Computed values

## Tc(0001)/AlF<sub>3</sub>(0001) Schottky contact
r2SCAN+rVV10 with HSE06 band edges results
remark: this method failed a lab check: a barrier's change between two metals on one substrate
electron Schottky barrier: 4.30 eV
hole Schottky barrier: 6.44 eV